## reaction Al(CH3CH(CH2)CH3)3* → Al(CH3CH(CH2)CH3)2* + CH3CH(CH2)CH3* on Al/Ni-terminated NiAl(110) precovered with 1.8 (Cp) per nm², 1.64 nm² cell
optB88-vdW//rev-vdW-DF2 results
remark: the same calculation in rev-vdW-DF2 missed its lab check on clean surfaces' barriers; an adsorbed state may be short-lived; the saddle has no imaginary mode on a rigid slab; getting through the layer probably has a higher barrier
activation energy from the adsorbed reactant: 0.15 eV

## La substituting for Zr at the 180° domain wall on (010) in ferroelectric orthorhombic (Pca2_1) ZrO2, with the tetragonal pattern kept and the polar layers in register, charge -1, defect at (0, 0, 0) of the non-polar parent's cell, one defect per 54 Å² of wall
r²SCAN on r²SCAN+rVV10 geometries results
remark: not checked against measurements; the wall slides freely from some places; uncorrected for its images' field, which can attract the wall
E_bind (defect–wall, positive when attractive): 0.205 eV